Computed values

When SnKRbI6 (I-4) is calculated with r2SCAN+rVV10, the calculated band gap is 0.9 eV.